We ran r2SCAN+rVV10 on hexagonal ZrNb₂S₆ (No. 193) and found that its formation energy per atom is -1.31 eV per atom.
We ran DFT-r2SCAN on rhombohedral Li₂BeNb₂O₅ (No. 160) and found that its magnetic moment per atom is 0.00 μ_B/atom.
We ran DFT-r2SCAN on tetragonal Ni₅Be₄Te (No. 129) (remark: the magnetic order is undecided) and found that its largest atom-resolved magnetic moment is 0.13 Bohr magnetons, its μ_0M_s is 0.02 T, its abs(P(EF)) is 1 % and its energy gain of the FM state over the most stable alternative spin configuration is -1 meV per magnetic atom.
When monoclinic MoAs₂₃Te₁₂Se₂₄ (No. 6) is calculated with r2SCAN+rVV10, the largest atom-resolved magnetic moment is 1.97 Bohr magnetons, the μ_0M_s is 0.00 T and the energy gain of the FM state over the most stable alternative spin configuration is -5 meV per magnetic atom.